Calculated properties

Formula, Symmetry, Functional, Remark, net magnetic moment μ [μ_B/atom]
CsBiO2, "R-3, no. 148", r2SCAN+rVV10, -, 0.00
Sc3SbSe2, C2/c, r2SCAN, -, 0.00
SiTe2, I-42d, r2SCAN, -, 0.00
K4Nb20WO55, "P4/m, no. 83", r2SCAN, -, 0.00
Y3Hf2Ge3, "P63/mcm, no. 193", r2SCAN, -, 0.00
lithium strontium orthosilicate, "P3121, no. 152", HSE06, -, 0.00
YGaSe2, R-3m, r2SCAN+D4, -, 0.00
Tl23Cu8MoBr48, "P-1, no. 2", r2SCAN+U+rVV10, the magnetic order is undecided, 0.04
Sr4Pd, Cmmm, r2SCAN+rVV10, -, 0.07
LiMgAsO4, "Pnma, no. 62", r2SCAN+U, -, 0.00
NiRh2Bi6, "Cm, no. 8", r2SCAN, -, 0.00
Ba3Ge4, P42/mnm, PBEsol, -, 0.00
KCa2Y2ZrSb2Te2Cl, P4/nmm, LDA, -, 0.00
CuZn10GaS12, "P31m, no. 157", r2SCANh, -, 0.00
Hf2BO, Fd-3m, r2SCAN, -, 0.00
LiMgMnIn13GaAs16, "P1, no. 1", r2SCAN+rVV10, the magnetic order is undecided, 0.12